HSEsol predicts that Hg2MgTe3 (space group I4/mmm, no. 139) has a density of states N(E) averaged over approximately E_F ± 0.2 eV of 0.283 states/eV per atom. revTPSS gives Mo4GaGeC2 (space group P-6m2, no. 187) (-4.5% uniaxial strain along [0001]) a density of states N(E) averaged over approximately E_F ± 0.2 eV of 0.522 states/eV per atom. LDA predicts that a sheet of ordered GeS1.5Te0.5 (+1.6% biaxial strain in its plane) has a density of states N(E) averaged over approximately E_F ± 0.2 eV of 0.243 states/eV per atom. rMS-RPBEl predicts that CGeSi (space group P-3m1, no. 164) has a density of states N(E) averaged over approximately E_F ± 0.2 eV of 0.144 states/eV per atom.